{"compound": "B0.43Si0.3H0.27 glass (density 1.561 g/cm³)", "method": "r2SCAN meta-GGA", "remark": "a learned potential made the glass", "static dielectric constant ε_0": 9.11}
{"compound": "amorphous Sn56In27Si17 oxide", "method": "r2SCAN meta-GGA", "remark": "a learned potential made the glass", "static dielectric constant ε_0": 13.2}
{"compound": "As28Sb10Se24Te38 glass", "method": "r²SCAN with HSE06's shift", "remark": "a learned potential made the glass", "n(1550 nm)": 3.733}
{"compound": "As46S20Se29Te5 glass", "method": "r²SCAN+rVV10", "remark": "a learned potential made the glass", "mass density ρ_m [g cm⁻³]": 4.128, "Young's modulus (Y) [GPa]": 16.2, "average coordination number Z": 2.46, "mean bond length ⟨d⟩ [Å]": 2.408, "formation energy [eV/atom]": -0.0182}
{"compound": "amorphous In66Ga12Zn12Sn10 oxide", "method": "r2SCAN meta-GGA", "remark": "a learned potential made the glass", "static dielectric constant ε_0": 15.7}
{"compound": "Y0.4Zr0.31Ta0.29O1.945 glass", "method": "r²SCAN+rVV10", "remark": "a learned potential made the glass", "mass density ρ_m [g cm⁻³]": 6.305, "Young's modulus (Y) [GPa]": 121, "⟨CN_cation⟩": 6.44, "mean bond length ⟨d⟩ [Å]": 2.170, "formation energy [eV/atom]": -3.56}
{"compound": "Sn0.44In0.29Ga0.14Zn0.13O1.655 glass", "method": "r2SCAN meta-GGA", "remark": "a learned potential made the glass", "static dielectric constant ε_0": 14.9}
{"compound": "Ta0.57La0.32Al0.11O2.07 glass", "method": "r2SCAN meta-GGA", "remark": "a learned potential made the glass", "static dielectric constant ε_0": 19.1}
{"compound": "Ge31S33Se36 glass", "method": "r2SCAN meta-GGA", "remark": "a learned potential made the glass", "static dielectric constant ε_0": 6.84}
{"compound": "Ge0.64Zr0.21Hf0.09Bi0.06O1.97 glass", "method": "r²SCAN with HSE06's shift", "remark": "a learned potential made the glass", "calculated Tauc gap [eV]": 4.87, "n(633 nm)": 1.857}
{"compound": "Si0.61Y0.39OxNy glass (N/(N+O) = 0.2)", "method": "r2SCAN meta-GGA", "remark": "a learned potential made the glass", "static dielectric constant ε_0": 10.5}
{"compound": "amorphous Zn60In30W10 oxide", "method": "r²SCAN+rVV10", "remark": "a learned potential made the glass", "mass density ρ_m [g cm⁻³]": 6.345, "Young's modulus (Y) [GPa]": 92.8, "⟨CN_cation⟩": 4.78, "mean bond length ⟨d⟩ [Å]": 2.035, "formation energy [eV/atom]": -1.74}